Computed values

GGA-PBEsol predicts that OsSb₂Sc₃Zr₃ (P-62m, #189) has a density of 7.21 g/cm^3, a formation energy with respect to competing phases of 39 meV per atom and a Fermi-level density of states of 1.54 per eV per atom.

r²SCAN gives Co₃Fe₅Ni₂ (R-3m, #166) a net spin moment of 2.21 μ_B/atom.